Simulation summary

Pb3SiC2, neutral Pb on the Si site in a sheet, 24-atom cell by GGA-PBE → density of states within about 0.4 eV of the Fermi level 0.292 states/eV per atom
TiNbS4 (Cmmm) by SevenNet-l3i5 (machine-learned potential) → volume 20 Å³ per atom
IrRhAl2 (P4/mmm) by PET-OMat-S (machine-learned potential) → volume 14 Å³ per atom
ordered Sn0.5Si0.375Ge0.125O2 (Immm) by GGA-PBEsol → energy of formation -2.0 eV per atom
MoSe2 (P21/m), sheet, 1 layer by r2SCAN+D3(BJ) → energy of formation -0.6 eV per atom
TiWSi4 (F222), (1 1 0) facet, 4.1 Å film by GGA-PBE → work function 4.2 eV
ordered Sn0.5Ge0.25Si0.25 (P3m1), P substituting for Si (next to 1 Ge and 3 Sn), 1 in 8 by LDA → density of states within about 0.4 eV of the Fermi level 0.157 states/eV per atom
ordered WS0.5Se1.5 (P3m1), Sb substituting for Se (site 2 of 3), 1 in 12 by LDA (remark: doubtful) → net spin moment of the cell 0.000 μB, largest spin moment on one atom 0.000 μB
ordered In0.75Ga0.25Te0.5Se0.25S0.25, nanosheet by PET-OMAD-S (machine-learned potential) → energy of formation -0.4 eV per atom
rutile hafnium dioxide (P42/mnm), (0 0 1) facet, 6.4 Å film by HSE06@PBE → electron affinity 2.0 eV [experiment: HfO2 (phase not stated): electron affinity 2.5 eV]
rutile iridium dioxide, neutral O self-interstitial, 24-atom cell, O-rich by LAK (remark: doubtful: it includes the strain energy of another functional's geometry) → defect formation energy 3.8 eV
zinc-blende gallium(III) antimonide, neutral Sb self-interstitial, 32-atom cell, Sb-rich by PBE+D3 (remark: doubtful: it includes the strain energy of another functional's geometry) → defect formation energy 3.1 eV
TiCoNi2Al2 (Amm2), (010) surface, 8.3 Å film by GGA-PBEsol → density of states within about 0.2 eV of the Fermi level 0.582 states/eV per atom
ordered W0.5Mo0.5S2 (P-6m2), Nb substituting for W, 1 in 4 by PBE+D3(BJ) → substitution energy -0.7 eV
aluminium (Al) (Fm-3m), (0 0 1) facet, 6.1 Å film by GGA-PBE → mean distance to the nearest neighbour 2.857 Å, distance between the film's outermost nuclei 4.233 Å, shortest distance between two atoms 2.857 Å
ordered Sc0.8In0.2N (Immm), (0 1 0) facet, 6.8 Å film by GGA-PBE → ionization potential 3.8 eV
SrPd2As2 (I4/mmm), Ba substituting for Sr, 1 in 5 by r²SCAN → lattice constant a 4.417 Å, lattice constant c 10.35 Å, mean distance from the doped site to its 16 nearest neighbours 3.412 Å, change in volume per atom 1.352 %
CuScSe2 (I-42d) by rev-vdW-DF2 → calculated band gap 1.1 eV
NbPt2Si3 (Pmc21), Hf substituting for Nb, 1 in 4 by GGA-PBEsol → substitution energy 0.3 eV
GaSbTe3 (R3m) by PBE+D3(BJ) → energy of formation -0.1 eV per atom
SrCaPt2Cd (Imm2) by GGA-PBE (remark: doubtful: it includes the strain energy of another functional's geometry) → energy of formation -0.7 eV per atom
ordered Hf0.75Zr0.25N (P4/mmm), neutral N vacancy (next to 5 Hf and 1 Zr), 32-atom cell by GGA-PBEsol → density of states within about 0.4 eV of the Fermi level 0.313 states/eV per atom
HfTiCl8 (P2) by PBE+D3(BJ) → density 3.208 g/cm³, mean distance to the nearest neighbour 2.320 Å, lattice constant a 6.061 Å, lattice constant b 7.343 Å, lattice constant c 6.230 Å, β of the conventional cell 107.8 °
NaBiSn2O6 (R3) by MACE-MPA-0 (machine-learned potential) → elastic constant C44 58.55 GPa, highest zone-centre vibration of the computed cell 657.4 cm⁻¹, Poisson's ratio (Hill average) 0.277, longitudinal speed of sound in a polycrystal 5.150 km/s, transverse speed of sound in a polycrystal 2.860 km/s, elastic Debye temperature 399.2 K
Mg2InB6 (Cmmm) by PET-OMAD-S (machine-learned potential) → volume 10 Å³ per atom
Sn2S3Se (Cm), sheet, 1 layer by PBE+D3(BJ) → calculated smallest direct gap 1.156 eV
β-tin(IV) nitride (P63/m), (0001) facet, 8.6 Å film by GGA-PBEsol → surface energy 1.7 J/m²
ordered Sn0.5Si0.5O2 (P21), neutral Sn on the Si site, 24-atom cell, from the pure elements by MACE-MPA-0 (machine-learned potential) → defect formation energy 4.6 eV
Sc2In2AlN5 (C2/m) by MACE-MPA-0 (machine-learned potential) (remark: without LO-TO splitting) → top optical phonon 573 cm⁻¹
BaSrBi6 (P4/mmm) by GGA-PBEsol → lattice constant a 5.022 Å, lattice constant c 10.09 Å
SrZrN2 (R-3m), neutral Sr vacancy, 28-atom cell by LDA → mean outward shift of the defect site's first shell of neighbours 0.096 Å, largest shift of a host atom 0.107 Å
Be3ZnO3Se (Pm), In substituting for Zn, 1 in 4 by GGA-PBE (remark: doubtful: it includes the strain energy of another functional's geometry) → substitution energy 1.5 eV